Calculated properties

Q: What does PBEsol ΔSCF on r2SCAN+rVV10 geometries give for a C atom (in C3H7Cl2Si; bonded to 3 H and C) of reacted Si(nPr)Cl3 (split into C3H7Cl2Si (on O) and Cl (on Si)) on dried non-crystalline SiO2 with strained, surface-exposed Si and free OH at an areal density of 1.4 nm⁻² (areal coverage of 0.69 per square nanometer) (remark: its lab check passed, but had no case like this; one small patch, and a learned potential made the glass; the surface is metastable, as it has a lower form; other products may be lower)?
A: The core-level C 1s binding energy (from the vacuum level of the adsorbate-free surface, calibrated to one measured line) is 290.44 eV.